Simulation summary

crystal & system & theory & remark & energy relative to 0.25 perovskite SrTiO3 + 0.75 perovskite SrZrO3 [meV per formula unit] \\
\hline
SrTiO$_{3}$–SrZrO$_{3}$ perovskite superlattice with (001) orientation & 1 and 3 cation planes in turn, stress-free & LDA & not checked against measurements & 59.0 \\